Crystal, Symmetry, Theory, Lowest barrier to long-range interstitial H migration with the HSE06 hybrid functional [eV]
perovskite MnVO3, Pnma, "HSE06 (on a learned potential's structures, which DFT didn't relax again where its forces were small, with any size correction from that potential's own relaxations, and in HSE06's lattice)", 0.475
tetragonal SrWO4, -, "a search for hops corrected in HSE06 (with a learned potential, which alone relaxed some or all structures)", 0.269